First-principles data

AlN (P63/mmc)
functional: r²SCAN+rVV10
remark: doubtful: it includes the strain energy of another functional's geometry
E − EWZ: 317.9 meV/atom

InN (P-6m2)
functional: GFN1-xTB (tight binding)
E − EWZ: 386.4 meV/atom